Simulation summary

At the PBEsol+U+V (U and V by linear response) level, MgMnCl4 (Fdd2) (element: Mn) shows a maximum local magnetic moment (PBEsol+U+V) of 4.50 Bohr magnetons.
According to PBEsol+U+V (U and V by linear response), CoSO4 (I-4) has a maximum local magnetic moment (PBEsol+U+V) of 2.54 Bohr magnetons.
According to PBEsol+U+V (U and V by linear response), Li4RhO4 (P42/mcm) (element: Rh) has a maximum local magnetic moment (PBEsol+U+V) of 1.39 Bohr magnetons.
At the PBEsol+U+V (U and V by linear response) level, LiMnFe2O4 (P-1) (element: Fe) shows a maximum local magnetic moment (PBEsol+U+V) of 4.19 Bohr magnetons.